Simulation summary

Q: What does r²SCAN+D3(BJ) give for La2Ag2O5 (C2/m)?
A: The electronic density of states near the Fermi level (within about 0.2 eV) is 0.265 states/eV per atom.

Task: estimate the rev-vdW-DF2 result for a neutral Zn interstitial in Hf3Pt2PdZnIn2 (Cm) (27-atom cell, from the pure elements) (remark: doubtful: it includes the strain energy of another functional's geometry).
Answer: ΔEf 2.48 eV

Task: estimate the DFT-r2SCAN result for Sc3AuO6(100) (P-1) (film thickness 9.6 Å).
Answer: ionization potential (IP) 5.88 eV

Q: What does DFT-PBEsol give for a slab cut parallel to the (0001) plane of TaNi3 (slab thickness of about 13 Å)?
A: The lattice constant a is 5.073 Å, the average nearest-neighbor distance ⟨dNN⟩ is 2.505 Å and the thickness between the outermost atoms is 10.58 Å.

Q: What does DFT-PBEsol give for InGa5N6(100) (C2) (film thickness 14.6 Å)?
A: The surface formation energy is 1.83 J m⁻².

Task: estimate the r²SCAN+rVV10 result for ordered WTe1.75S0.25 (Pm) (remark: doubtful: it includes the strain energy of another functional's geometry).
Answer: ΔHf -0.16 eV/atom

Q: What does DFT-HSE06 give for Ag at the Mg position in Mg2Cu3P (P6_3/mmc) (1/12 substitution) (remark: doubtful: it includes the strain energy of another functional's geometry)?
A: The substitution energy is 0.31 eV.

Q: What does DFT-PBEsol give for HgGaSbTe(11-20) (R3m) (film thickness 11.1 Å)?
A: The computed minimum direct energy gap is 0.636 eV.